DFT results

formula; symmetry; case; theory; mean Fermi velocity [×10⁵ m/s]
HfMoGe; Pnma; r2SCAN structure, axes b < a < c; DFT-r2SCAN; 4.39
L12 YPd3; Pm-3m; r2SCAN structure; LAK; 7.92
Cu4 Si4 Y3; Immm, no. 71; r2SCAN-optimized geometry with lattice parameters a < b < c; DFT-PBEsol; 5.66
Bi2 Pd3 S2; I213, no. 199; structure optimized with r2SCAN; DFT-r2SCAN; 6.77
AuCu3-type YSn3; Pm-3m; r2SCAN structure; DFT-PBEsol; 10.2
BaZnGe; P63/mmc; r2SCAN structure; DFT-r2SCAN; 4.98
Al3 Hf2; Fdd2, no. 43; r2SCAN cell and atomic positions, with b > a > c; DFT-r2SCAN; 4.49
Mo2As3; C2/m; r2SCAN structure, axes b < c < a; LAK; 3.11